Calculated properties

formula, symmetry, system, theory, result
Hf2Cr2C3, C2/m, (101) surface, r2SCAN+rVV10, work function 3.94 eV
tetragonal Ag₂HgGeTe₄, "I-4, tetragonal", -, HSE06+D3, calculated band gap 0.69 eV
TiTa3C4, Pm-3m, "neutral C vacancy, C-rich", r2SCAN meta-GGA, formation energy 0.75 eV
triclinic barium tungsten molybdenum nitride (Ba₈W₇MoN₂₄), "P1, triclinic", -, HSE06 hybrid DFT, magnetic moment 0.00 μB per atom